Simulation summary

1. Cu2CrV6Ti6 [#69]: r2SCAN+rVV10 electronic density of states near the Fermi level (within about 0.4 eV) 1.262 states/eV per atom
2. Ni5Nb [#216], point defect V_{Nb}^0, 24-site supercell: GGA-PBEsol electronic density of states near the Fermi level (within about 0.4 eV) 1.389 states/eV per atom
3. TaW3S7Se [Cm]: HSE06+D3(BJ) electronic density of states near the Fermi level (within about 0.4 eV) 0.189 states/eV per atom
4. BiSn4P2 [#12]: HSE electronic density of states near the Fermi level (within about 0.4 eV) 0.358 states/eV per atom
5. MoHf4C5 [#166], point defect V_{C}^0 (site 2 of 3), 30-site supercell: r²SCAN electronic density of states near the Fermi level (within about 0.4 eV) 0.274 states/eV per atom
6. VTi4ZrN6 [#1]: r²SCAN electronic density of states near the Fermi level (within about 0.4 eV) 0.431 states/eV per atom
7. Ni2B [Pnma], neutral B interstitial, 24-atom cell: HSE electronic density of states near the Fermi level (within about 0.4 eV) 0.288 states/eV per atom
8. L12 NbRu3 [Pm-3m], Co substituting for Ru, 16.7% Co: GGA-PBEsol electronic density of states near the Fermi level (within about 0.4 eV) 1.103 states/eV per atom
9. Ba3Cu2Si4 [C2/m], neutral Si interstitial, 27-atom cell: r²SCAN electronic density of states near the Fermi level (within about 0.4 eV) 0.401 states/eV per atom
10. NiSr2Ge [#160]: r2SCAN+rVV10 electronic density of states near the Fermi level (within about 0.4 eV) 0.825 states/eV per atom
11. Cu2Pd3Ni3Pt4 [#139]: HISS electronic density of states near the Fermi level (within about 0.4 eV) 0.424 states/eV per atom, spin polarization around the Fermi energy -28.65 %, maximum local spin moment 1.440 μ_B
12. Pt3RhLa2Si4 [#115]: GGA-PBEsol (remark: doubtful: the average over energy may be far from the value at the Fermi level itself, and can even change the other way) electronic density of states near the Fermi level (within about 0.4 eV) 0.518 states/eV per atom
13. CuPd3Ba4 [#25], point defect Li_{Pd} (site 1 of 3), 1 of 12 replaced: HSE12 electronic density of states near the Fermi level (within about 0.4 eV) 0.429 states/eV per atom
14. Ta3MoAs3P [Cm], neutral Ta vacancy (site 1 of 3), 24-atom cell: HSE electronic density of states near the Fermi level (within about 0.4 eV) 0.250 states/eV per atom
15. NiCu2AsS4 [#121]: SG4 electronic density of states near the Fermi level (within about 0.4 eV) 0.569 states/eV per atom
16. Al6NiRu3 [#38], point defect V_{Al}^0 (site 1 of 6), 30-site supercell: WC (remark: doubtful: the average over energy may be far from the value at the Fermi level itself, and can even change the other way) electronic density of states near the Fermi level (within about 0.4 eV) 0.368 states/eV per atom